First-principles data

amorphous oxide of Ga and Zn in the atomic ratio 1:1, Zn atom (bonded to 4 O; 2.49 Å from the defect) (the lower in shift of 2 such) at interstitial H (charge +1; as a hydroxyl; nearest metals Zn at 2.4 Å, Zn at 2.5 Å, Zn at 2.5 Å, Ga at 3.0 Å and Zn at 3.0 Å) by r²SCAN (remark: not checked against measurements; a learned potential made the glass; without the cell's charged background, about 0.2 eV higher per unit of positive charge; with the core hole its sign may differ) -> Zn 1s XPS binding energy shift (initial-state approximation) referenced to the mean of all Zn sites in the defect-free film -0.14 eV, initial-state contribution to the Zn 1s binding energy shift, referenced to the same atom with no defect present 0.42 eV
amorphous oxide of In and Zn in the atomic ratio 1:2, Zn atom (bonded to 5 O; to 4 O without the defect; 2.49 Å from the defect) at interstitial H (charge -1; as a hydroxyl; nearest metals Zn at 2.4 Å, Zn at 2.5 Å, Zn at 2.5 Å, Zn at 2.5 Å and In at 3.1 Å) by r²SCAN (remark: not checked against measurements; a learned potential made the glass; it may ionize in a larger cell; metals trap two of the electrons, and in HSE06 such forms are almost never as stable as charge +1; includes a lasting rearrangement of the glass; without the cell's charged background, about 0.2 eV higher per unit of positive charge; with the core hole its sign may differ) -> Zn 1s XPS binding energy shift (initial-state approximation) referenced to the mean of all Zn sites in the defect-free film -0.33 eV, initial-state contribution to the Zn 1s binding energy shift, referenced to the same atom with no defect present -0.32 eV
amorphous oxide of In and Zn in the atomic ratio 1:3, Zn atom (neighbours O at 1.87, 1.87 and 1.90 Å; nearest metal Zn at 2.74 Å; 3.6 Å from the defect) at interstitial H (charge +1; as a hydroxyl; nearest metals Zn at 2.4 Å, Zn at 2.5 Å, In at 2.6 Å, In at 2.9 Å and Zn at 2.9 Å) by r²SCAN (remark: not checked against measurements; a learned potential made the glass; includes a lasting rearrangement of the glass; without the cell's charged background, about 0.2 eV higher per unit of positive charge; with the core hole its sign may differ) -> Zn 1s XPS binding energy shift (initial-state approximation) referenced to the mean of all Zn sites in the defect-free film 0.75 eV, initial-state contribution to the Zn 1s binding energy shift, referenced to the same atom with no defect present 0.65 eV
amorphous mixed oxide of indium, gallium and zinc in the atomic proportions 2:1:3, Zn atom (neighbours O at 1.88, 1.93 and 2.03 Å; H at 1.66 Å; nearest metal Zn at 2.66 Å; 1.66 Å from the defect) at interstitial H (charge -1; as H on metal; nearest metals Zn at 1.7 Å, Zn at 1.8 Å, Zn at 1.9 Å, Ga at 3.5 Å and In at 3.5 Å) by r²SCAN (remark: not checked against measurements; a learned potential made the glass; usually not the lowest form at this charge; includes a lasting rearrangement of the glass; without the cell's charged background, about 0.2 eV higher per unit of positive charge; with the core hole its sign may differ) -> Zn 1s XPS binding energy shift (initial-state approximation) referenced to the mean of all Zn sites in the defect-free film 0.07 eV, initial-state contribution to the Zn 1s binding energy shift, referenced to the same atom with no defect present 0.17 eV